Calculated properties

PBEsol+DMFT run on PdSe2 [P63/mmc] finished: calculated band gap = 0.00 eV; vs observed: PdSe2 (distorted pyrite-type orthorhombic, Pbca): band gap = 0.4 eV
HSE06+D3(BJ) run on C3H6N8 [P-1] finished: calculated band gap = 5.24 eV